ordered Ba0.5Ca0.5Al2Se2Te2 (space group C222), +1.5% uniaxial strain along [010]
functional: HSE06
computed band gap: 2.87 eV

HfSi6C3Ge4 (space group R3m)
functional: PET-MAD-S 1.6 (machine-learned potential)
elastic stiffness coefficient c44: 0.99 GPa
polycrystalline Poisson's ratio ν (Hill average): 0.417

C8H12 (space group C2/c)
functional: PBEsol+D3(BJ)
remark: doubtful
hole conductivity effective mass (directional harmonic mean): 4.870 m_0

ordered Zn0.75Hg0.25S0.75Te0.125Se0.125 (space group Imm2), +0.8% biaxial strain in the (001) plane
functional: r²SCAN
computed band gap: 1.05 eV

ordered Ba0.25Sr0.5Ca0.25Te (space group P2/m)
functional: r²SCAN
remark: doubtful
electron effective mass m*: 0.37 m_0

MgTaPdAu (space group P4mm)
functional: PET-OMat-S (machine-learned potential)
bulk modulus: 122 GPa

ordered Ba0.5Sr0.5Al2S4 (space group C222)
functional: SG4
formation energy: -1.41 eV/atom

Ta2NbN3 (space group P-6), -1.5% biaxial strain in the (0001) plane
functional: r²SCAN
atomic volume: 11.2 Å^3/atom

PbRhF6 (space group R-3m)
functional: AM05
remark: doubtful: it includes the strain energy of another functional's geometry
formation energy: -1.84 eV/atom

ordered Zr2Te2.5S0.5 (space group C2/m), -1.5% biaxial strain in the (010) plane
functional: r²SCAN
atomic volume: 26.2 Å^3/atom

SrMnZnAs (space group P4/nmm)
functional: PBEsol
density of electronic states g(E) within roughly 0.2 eV on either side of the Fermi level: 0.572 states/eV per atom
degree of spin polarisation around EF: -12.53 %
isotropic shear modulus μ (Hill approximation): 19.99 GPa
VRH Young's modulus: 53.74 GPa
elastic stiffness coefficient c11: 94.97 GPa
elastic stiffness coefficient c12: 48.17 GPa

FePt5 (space group C2/m), -1% biaxial strain in the (100) plane
functional: MEAM (force field)
atomic volume: 14.4 Å^3/atom

C12H12N2Se2 (space group P-1), at 3 GPa
functional: HSE06+D3
electron effective mass m*: 1.35 m_0

YCuGeS3 (space group P2_1/m)
functional: PBEsol
hole conductivity effective mass (directional harmonic mean): 1.028 m_0
isotropic shear modulus μ (Hill approximation): 23.25 GPa
VRH Young's modulus: 59.80 GPa
polycrystalline Poisson's ratio ν (Hill average): 0.286
longitudinal sound speed in the polycrystalline material: 4.181 km s⁻¹

LaTiNi2Ge2 (space group P-3m1)
functional: r²SCAN
formation energy: -0.80 eV/atom

ordered In0.5Al0.5Se (space group I-42d)
functional: LDA
formation energy: -0.56 eV/atom

Au2CdSiS3Te (space group Cm)
functional: TPSSh
computed minimum direct energy gap: 1.392 eV

V3MoC4 (space group I4/mmm)
functional: LDA
computed band gap: 0.00 eV

URhIn (space group P-62m)
functional: HSE06
density of electronic states g(E) within roughly 0.2 eV on either side of the Fermi level: 0.649 states/eV per atom
degree of spin polarisation around EF: 11.05 %
largest local magnetic moment (spin contribution): 2.075 μB

ordered SnS1.5Se0.5 (space group P-1)
functional: r²SCAN+D3(BJ)
atomic volume: 23.9 Å^3/atom

Au4CuBi4 (space group I-42m), at 6 GPa
functional: HSE06
computed band gap: 0.00 eV

Fe5CoNi (space group R3m), +3% biaxial strain in the (10-10) plane
functional: r²SCAN
computed band gap: 0.00 eV

IrRuZnGa (space group F-43m), +2% biaxial strain in the (110) plane
functional: CHGNet 0.3.0 (machine-learned potential)
energy difference ΔE with respect to the unstrained lattice: 5.347 meV atom⁻¹
average in-plane stress (σxx + σyy)/2 (tensile > 0): 2.975 GPa

Mn5B2Si (space group I4/mcm)
functional: SCAN+rVV10
remark: doubtful: it includes the strain energy of another functional's geometry
formation energy: -0.37 eV/atom